First-principles data

## Ag4STe (Imma)
r2SCAN results
heat of formation: -0.06 eV/atom

## Sc3IrIn2 (Cmmm)
r2SCAN results
heat of formation: -0.70 eV/atom